First-principles data

With DFT (r2SCAN), we obtain for Ta3Mo4Cr in No. 123 an occupation n_5d per Ta atom of 3.9, an EF-referenced center of mass of the occupied Ta 5d partial DOS of -2.24 eV, an occupation n_4d per Mo atom of 5.3, an EF-referenced center of mass of the occupied Mo 4d partial DOS of -2.24 eV, an occupation n_3d per Cr atom of 5.1 and an EF-referenced center of mass of the occupied Cr 3d partial DOS of -1.87 eV.
With DFT (r2SCAN), we obtain for Sr4Ag5Zn2 in No. 10 an occupation n_4d per Ag atom of 9.9, an EF-referenced center of mass of the occupied Ag 4d partial DOS of -5.05 eV, an occupation n_3d per Zn atom of 10 and an EF-referenced center of mass of the occupied Zn 3d partial DOS of -7.57 eV.
Calculations on MgSnSb in No. 8 with r2SCAN+rVV10 yield an occupation n_5s per Sn atom of 1.4, an EF-referenced center of mass of the occupied Sn 5s partial DOS of -7.80 eV, an occupation n_5p per Sn atom of 2.5, an occupation n_5s per Sb atom of 1.7, an EF-referenced center of mass of the occupied Sb 5s partial DOS of -9.27 eV and an occupation n_5p per Sb atom of 4.4.
Calculations on K2CuAs in No. 63 with r2SCAN+rVV10 yield an occupation n_4p per As atom of 4.6 and an occupied As 4p band center relative to the valence band maximum of -1.59 eV.
Calculations on AuGeSi in No. 38 with DFT (r2SCAN) yield an occupation n_3p per Si atom of 2.8 and an EF-referenced center of mass of the occupied Si 3p partial DOS of -4.13 eV.
With DFT (r2SCAN), we obtain for Ba2Au4In3Sn in P-4m2 an occupation n_5p per Ba atom of 6.0, an EF-referenced center of mass of the occupied Ba 5p partial DOS of -13.86 eV, an occupation n_5d per Au atom of 9.7, an EF-referenced center of mass of the occupied Au 5d partial DOS of -4.78 eV, an occupation n_5s per In atom of 1.5 and an EF-referenced center of mass of the occupied In 5s partial DOS of -5.45 eV.
With DFT (r2SCAN), we obtain for LaRhSi in P4/nmm an occupation n_5d per La atom of 2.2, an EF-referenced center of mass of the occupied La 5d partial DOS of -2.10 eV, an occupation n_4f per La atom of 0.1, an EF-referenced center of mass of the occupied La 4f partial DOS of -2.04 eV, an occupation n_4d per Rh atom of 8.3 and an EF-referenced center of mass of the occupied Rh 4d partial DOS of -3.50 eV.
With DFT (r2SCAN), we obtain for Y3Ni2Zn4 in No. 12 an occupation n_4d per Y atom of 2.5, an EF-referenced center of mass of the occupied Y 4d partial DOS of -2.11 eV, an occupation n_3d per Ni atom of 8.9, an EF-referenced center of mass of the occupied Ni 3d partial DOS of -1.72 eV, an occupation n_3d per Zn atom of 9.9 and an EF-referenced center of mass of the occupied Zn 3d partial DOS of -7.35 eV.